We ran DFT (PBE) on YScGa₄Al₂N₈ (I4̄m2) and found that its density is 4.765 g/cm³, its mean distance to the nearest neighbour is 1.967 Å, its lattice constant a is 6.620 Å, its lattice constant c is 9.204 Å and its mean distance from the Y site to its 4 nearest neighbours is 2.175 Å.

We ran DFT (PBE) on SrCaCo4As4 (C2/m) and found that its volume is 17.8 Å³/atom.

When MnB₂ (P6/mmm) (biaxially strained by +1.6% in the (0001) plane, cell otherwise fixed) is calculated with DFT (PBE), the density of states within about 0.4 eV of the Fermi level is 0.245 states/eV per atom and the largest spin moment on one atom is 2.318 μB. When unstrained MnB2 (P6/mmm) is measured, the ordered moment is 2.6 μB (for Mn, 77 K).

We ran DFT (r2SCAN) on GeSi₅N₈ (R3̄m) and found that its volume is 8.5 Å³/atom.